compound, space group, case, method, remark, ionisation energy [eV]
CoVO4(001) slab, C2/m, 17.8 Å thin film, DFT-HSE06, -, 7.54
ordered GaP0.8Sb0.2(100) slab, I-4, 8.8 Å thin film, DFT-HSE06, -, 5.06
YSeF(10-10) slab, P6_3/mmc, 10.5 Å thin film, DFT-PBEsol, -, 6.29
MgCdZn4O6(100) slab, C2/m, 13.0 Å thin film, DFT-r2SCAN, -, 5.57
lizardite-1T (Mg3H4Si2O9), -, "2D form, 2-layer", HSE06+D3, doubtful, 1.48
Sc2Te3(010) slab, C2/m, 6.1 Å thin film, DFT-PBEsol, -, 4.75
Hg2SiTe4, I-42m, "(101) surface, 16.7 Å film", HISS, -, 5.94
YTaO4(110) slab, I4_1md, 12.2 Å thin film, DFT-r2SCAN, -, 7.29